{"formula": "rock-salt tin(II) telluride", "xc": "GW (G0W0@HSE06)", "calculated smallest valence-to-conduction band separation at the same k-point [eV]": 0.22, "quasiparticle renormalization factor Z at the VBM": 0.77, "spectral weight of the quasiparticle peak at the CBM": 0.77, "measured": "band gap 0.18 eV (NaCl type, 300 K)"}
{"formula": "Cu3O2F2", "sg": "P21/c", "xc": "r2SCAN+U", "calculated smallest valence-to-conduction band separation at the same k-point [eV]": 2.03}
{"formula": "monoclinic CdRuCl₆", "sg": "C2/m", "xc": "HSE06 hybrid DFT", "calculated smallest valence-to-conduction band separation at the same k-point [eV]": 2.05}
{"formula": "triclinic PbZnBP₂O₉", "sg": "P1̄", "xc": "r2SCAN meta-GGA", "calculated smallest valence-to-conduction band separation at the same k-point [eV]": 1.15, "calculated band gap with SOC [eV]": 1.14}
{"formula": "tetragonal Cs₂Rb₅O₂Br₃", "sg": "I4/mmm", "xc": "HSE06 hybrid DFT", "calculated smallest valence-to-conduction band separation at the same k-point [eV]": 1.95, "calculated band gap with SOC [eV]": 1.95}
{"formula": "tetragonal cesium lead iodide dibromide (CsPbIBr₂)", "sg": "P4/mbm", "xc": "HSE06 hybrid DFT", "calculated smallest valence-to-conduction band separation at the same k-point [eV]": 2.15, "calculated band gap with SOC [eV]": 1.24, "calculated lowest direct energy gap with spin–orbit effects [eV]": 1.24}
{"formula": "Rb3Ac2BiSe6", "sg": "C2/m", "xc": "HSE06 hybrid DFT", "calculated smallest valence-to-conduction band separation at the same k-point [eV]": 3.63, "calculated band gap with SOC [eV]": 2.74, "calculated lowest direct energy gap with spin–orbit effects [eV]": 2.76}
{"formula": "CsDy(C2O4)(SO4)·H2O", "sg": "P21/c", "xc": "HSE06 hybrid DFT", "remark": "4f levels left out", "calculated smallest valence-to-conduction band separation at the same k-point [eV]": 5.26}
{"formula": "trigonal KCdCrF₆", "sg": "P3̄1c", "xc": "r2SCAN+U", "calculated smallest valence-to-conduction band separation at the same k-point [eV]": 4.16}
{"formula": "rhombohedral Li₃AmS₃", "sg": "R3̄", "xc": "HSE06 hybrid DFT", "calculated smallest valence-to-conduction band separation at the same k-point [eV]": 1.92}
{"formula": "rhombohedral PbHgTc₂O₈", "sg": "R3̄m", "xc": "HSE06 hybrid DFT", "calculated smallest valence-to-conduction band separation at the same k-point [eV]": 1.35, "calculated band gap with SOC [eV]": 1.12, "calculated lowest direct energy gap with spin–orbit effects [eV]": 1.12}
{"formula": "monoclinic AmTiO₃Cl", "sg": "C2/m", "xc": "r2SCAN meta-GGA", "calculated smallest valence-to-conduction band separation at the same k-point [eV]": 0.38, "calculated band gap with SOC [eV]": 0.18}
{"formula": "orthorhombic ZrGeTeSe₃", "sg": "Cmc2₁", "xc": "r2SCAN+rVV10", "calculated smallest valence-to-conduction band separation at the same k-point [eV]": 1.01, "calculated band gap with SOC [eV]": 0.89}
{"formula": "orthorhombic LiCeBiS₄", "sg": "Imma", "xc": "HSE06 hybrid DFT", "calculated smallest valence-to-conduction band separation at the same k-point [eV]": 1.65, "calculated band gap with SOC [eV]": 1.48, "calculated lowest direct energy gap with spin–orbit effects [eV]": 1.48}
{"formula": "orthorhombic Tl₂GaF₅", "sg": "Cmcm", "xc": "HSE06 hybrid DFT", "calculated smallest valence-to-conduction band separation at the same k-point [eV]": 5.26, "calculated band gap with SOC [eV]": 5.03, "calculated lowest direct energy gap with spin–orbit effects [eV]": 5.03}
{"formula": "monoclinic Y₂NBr₃", "sg": "C2/m", "xc": "HSE06 hybrid DFT", "calculated smallest valence-to-conduction band separation at the same k-point [eV]": 3.23, "calculated band gap with SOC [eV]": 2.83}
{"formula": "orthorhombic Rb₂VCl₆", "sg": "Immm", "xc": "HSE06 hybrid DFT", "calculated smallest valence-to-conduction band separation at the same k-point [eV]": 2.32}
{"formula": "brannerite-type magnesium metavanadate", "xc": "HSE06 hybrid DFT", "calculated smallest valence-to-conduction band separation at the same k-point [eV]": 4.44, "calculated band gap with SOC [eV]": 4.17}
{"formula": "monoclinic Cu₂HgSiTeS₃", "sg": "Cm", "xc": "HSE06 hybrid DFT", "calculated smallest valence-to-conduction band separation at the same k-point [eV]": 1.25, "calculated band gap with SOC [eV]": 1.21, "calculated lowest direct energy gap with spin–orbit effects [eV]": 1.21}
{"formula": "orthorhombic BaCaSi", "sg": "Pnma", "xc": "GW (G0W0@r2SCAN)", "calculated smallest valence-to-conduction band separation at the same k-point [eV]": 0.73, "quasiparticle renormalization factor Z at the VBM": 0.70, "spectral weight of the quasiparticle peak at the CBM": 0.73, "calculated band gap with SOC [eV]": 0.73, "calculated lowest direct energy gap with spin–orbit effects [eV]": 0.73}
{"formula": "tetragonal RaIn₂Te₄", "sg": "I422", "xc": "HSE06 hybrid DFT", "calculated smallest valence-to-conduction band separation at the same k-point [eV]": 1.98, "calculated band gap with SOC [eV]": 1.33, "calculated lowest direct energy gap with spin–orbit effects [eV]": 1.93}
{"formula": "rhombohedral Sr₂MnPdO₆", "sg": "R3̄", "xc": "HSE06 hybrid DFT", "calculated smallest valence-to-conduction band separation at the same k-point [eV]": 1.08}
{"formula": "monoclinic BaCuPaS₄", "sg": "P2₁/m", "xc": "HSE06 hybrid DFT", "calculated smallest valence-to-conduction band separation at the same k-point [eV]": 1.56, "calculated band gap with SOC [eV]": 1.35, "calculated lowest direct energy gap with spin–orbit effects [eV]": 1.40}
{"formula": "trigonal KCaRhCl₆", "sg": "P3̄1c", "xc": "HSE06 hybrid DFT", "calculated smallest valence-to-conduction band separation at the same k-point [eV]": 3.69, "calculated band gap with SOC [eV]": 3.65}
{"formula": "orthorhombic Rb₂EuI₄", "sg": "Pbam", "xc": "r2SCAN+rVV10", "calculated smallest valence-to-conduction band separation at the same k-point [eV]": 1.35, "calculated band gap with SOC [eV]": 1.05}
{"formula": "orthorhombic Sr₃Mn₂N₄", "sg": "Pnna", "xc": "HSE06 hybrid DFT", "calculated smallest valence-to-conduction band separation at the same k-point [eV]": 1.39}
{"formula": "monoclinic Rb₃CuHg₂F₉", "sg": "C2/m", "xc": "r2SCAN meta-GGA", "calculated smallest valence-to-conduction band separation at the same k-point [eV]": 0.71, "calculated band gap with SOC [eV]": 0.59}
{"formula": "hexagonal Rb₆HgSe₄", "sg": "P6₃mc", "xc": "r2SCAN+rVV10", "calculated smallest valence-to-conduction band separation at the same k-point [eV]": 1.63, "calculated band gap with SOC [eV]": 1.56}
{"formula": "Sr8As5H", "sg": "I-4", "xc": "r2SCAN+rVV10", "calculated smallest valence-to-conduction band separation at the same k-point [eV]": 1.88}
{"formula": "Na3GaCr3O8", "sg": "R-3m", "xc": "HSE06 hybrid DFT", "calculated smallest valence-to-conduction band separation at the same k-point [eV]": 0.83}
{"formula": "15R-barium manganite", "sg": "R3̄m", "xc": "HSE06 hybrid DFT", "calculated smallest valence-to-conduction band separation at the same k-point [eV]": 3.59}
{"formula": "monoclinic CaFe₂(HPO₄)(PO₄)₂", "sg": "P2₁/c", "xc": "HSE06 hybrid DFT", "calculated smallest valence-to-conduction band separation at the same k-point [eV]": 3.38}